DFT results

Sr4PBiO (space group I4mm); DFT-r2SCAN; long-wavelength refractive index (mean over directions): 2.677
Hf2S (space group P-3m1); r²SCAN+SOC; volume: 19.3 Å³/atom